First-principles data

RPBE run on Pb2SnSe3 [P-3m1], (11-20) surface, 6.4 Å film (remark: doubtful: it includes the strain energy of another functional's geometry) finished: surface energy = 0.34 J/m2
MACE-MPA-0 (machine-learned potential) run on orthorhombic RhIrO4 [No. 65] finished: shear modulus (Hill average) = 73.36 GPa, Young's modulus (Hill average) = 198.0 GPa, Poisson's ratio (Hill average) = 0.349, longitudinal speed of sound in a polycrystal = 5.931 km/s, transverse speed of sound in a polycrystal = 2.854 km/s, elastic Debye temperature = 429.1 K
PBE+D3(BJ) run on MgGeAs2 [Pna21], (010) surface, 8.4 Å film (remark: doubtful: it includes the strain energy of another functional's geometry) finished: surface energy = 0.69 J/m2
DFT-PBEsol run on FeSb2 [I4/mcm] finished: density of states within about 0.4 eV of the Fermi level = 0.844 states/eV per atom, largest spin moment on one atom = 1.444 μB
DFT (LDA) run on orthorhombic Ti3MoN2(100) slab [No. 44], t_film = 8.2 Å finished: mean distance to the nearest neighbour = 1.998 Å, distance between the film's outermost nuclei = 6.503 Å, shortest distance between two atoms = 1.963 Å
MACE-MPA-0 (machine-learned potential) run on monoclinic SrCu2N2 [No. 10] finished: energy of formation = 0.14 eV/atom
PET-MAD-S 1.6 (machine-learned potential) run on tetragonal Th2Cu(101) slab [No. 140], t_film = 8.9 Å finished: surface energy = 1.30 J/m2
MACE-MPA-0 (machine-learned potential) run on tetragonal PbSn4Se5 [No. 139] finished: volume = 28.2 Å³/atom
DFT-PBE run on MgZnO2 [R3m], neutral Zn-on-Mg antisite, under +3% of biaxial strain in the (0001) plane ({111} on the underlying cubic axes), 28-atom cell, from the pure elements finished: defect formation energy = 2.38 eV
RPBE run on RbCaCl3 [Pm-3m] (remark: doubtful) finished: hole mass (harmonic mean over directions) = 1.652 m_e
MACE-MPA-0 (machine-learned potential) run on hexagonal NbMoS2Se2 [No. 187], indium incorporated on the niobium sublattice (InNb), 1 in every 4 substituted (remark: doubtful: it includes the strain energy of another functional's geometry) finished: substitution energy = 3.61 eV
DFT-r2SCAN run on tetragonal ordered Zr0.25Hf0.75Se2 [No. 115], chlorine incorporated on the selenium sublattice (ClSe) (site 1 of 4), 6.25% Cl doping finished: calculated widest gap near the Fermi level = 0.381 eV, calculated gap between filled and empty levels = 0.000 eV
r²SCAN+D3(BJ) run on cubic KRb2Bi [No. 216] (remark: doubtful: it includes the strain energy of another functional's geometry) finished: energy of mixing from Rb3Bi and K3Bi in the Fm-3m structure = -9.352 meV/atom
PET-OMat-S (machine-learned potential) run on tetragonal CsMoFeP2 [No. 119] (remark: without LO-TO splitting) finished: top optical phonon = 347 cm-1
DFT-PBE run on rhombohedral Au2S3I [No. 166] finished: density of states within about 0.4 eV of the Fermi level = 0.591 states/eV per atom
DFT-PBE run on ZrTiO4 [Pc] finished: volume = 11.2 Å³/atom